bare bixbyite In2O3(111), surface In atom (bonded to 5 O, and to Cl of the adsorbate; 1.1 Å below the adsorbate-free surface's top heavy atom; one of 3 alike) beside reacted HfCl4 (split into Cl3Hf (on In and O) and Cl (on In)), coverage 0.56 per nm²
functional: r2SCAN ΔSCF on r2SCAN+rVV10 geometries
remark: its lab check passed, but had no case like this; other products may be lower
In 3d5/2 core-level shift with respect to the substrate line: 0.47 eV
In 3d5/2 initial-state shift vs. the substrate line: 0.43 eV
In 3d5/2 XPS shift due to final-state effects, measured from the substrate's own peak: 0.04 eV

clean InP(110) surface, surface In atom (bonded to 3 P, and to Cl of the adsorbate; 0.3 Å below the adsorbate-free surface's top heavy atom) beside reacted SiHCl3 (split into Cl2HSi (on P) and Cl (on In)), adsorbate coverage of 0.68 per nm²
functional: r2SCAN ΔSCF on r2SCAN+rVV10 geometries
remark: its lab check passed, but had no case like this; other products may be lower
In 3d5/2 core-level shift with respect to the substrate line: 0.10 eV
In 3d5/2 initial-state shift vs. the substrate line: -0.21 eV
In 3d5/2 XPS shift due to final-state effects, measured from the substrate's own peak: 0.31 eV

α-cristobalite SiO₂(101) surface with 2.4 OSi(CH3)3 and 2.4 OH groups per nm², In atom (bonded to 3 Cl, and to O of the surface) of intact adsorbed InCl3, adsorbate coverage of 0.61 per nm²
functional: HSE06 ΔSCF on r2SCAN+rVV10 geometries
remark: not checked against measurements; one of several forms of this termination
ΔEB(In 3d5/2) relative to In bound to 3 Cl in InCl₃(g): -2.21 eV

zinc-blende ZnS(110) with one H₂S per outermost Zn, two thirds intact and one third as SH + H, In atom (in C2H6In; bonded to 2 C, and to 2 S of the surface) of the adsorbed product of the step S-H* + InMe3 → S-InMe2* + CH4, adsorbate coverage of 0.82 per nm²
functional: r2SCAN ΔSCF on r2SCAN+rVV10 geometries
remark: not checked against measurements; the surface is metastable, as it has a lower form; the product may have lower forms
core-level shift (CLS) of In 3d5/2 relative to indium coordinated by 3 C in a free trimethylindium molecule: -1.07 eV
initial-state contribution to the In 3d5/2 core-level shift relative to In bonded to 3 C in gaseous InMe3: 0.47 eV
In 3d5/2 final-state shift ΔEfs, referenced to In bonded to 3 C in the free TMIn molecule: -1.54 eV

hydroxylated (111) surface of MgO with a bridging OH coverage of 13.1 nm⁻², In atom (bonded to 3 C, and to O of the surface) of intact adsorbed InMe3, adsorbate coverage of 1.09 per nm²
functional: PBEsol ΔSCF on r2SCAN+rVV10 geometries
remark: not checked against measurements
core-level shift (CLS) of In 3d5/2 relative to indium coordinated by 3 C in a free trimethylindium molecule: -3.27 eV

β-Si₃N₄(0001) (6.0 OH/nm², 6.0 NH/nm²), In atom (bonded to 3 C, and to O of the surface) of intact adsorbed InMe3, adsorbate coverage of 0.67 per nm²
functional: HSE06 ΔSCF on r2SCAN+rVV10 geometries
remark: not checked against measurements; the surface is metastable, as it has a lower form
core-level shift (CLS) of In 3d5/2 relative to indium coordinated by 3 C in a free trimethylindium molecule: -0.99 eV

bare InAs(110), surface In atom (bonded to 3 As, and to N of the adsorbate; 0.2 Å below the adsorbate-free surface's top heavy atom) beside the adsorbed product of the step Hf(NMe2)4 → Hf(NMe2)3* + NMe2*, coverage 0.64 per nm²
functional: PBEsol ΔSCF on r2SCAN+rVV10 geometries
remark: its lab check passed, but had no case like this; the product may have lower forms
In 3d5/2 core-level shift with respect to the substrate line: -0.33 eV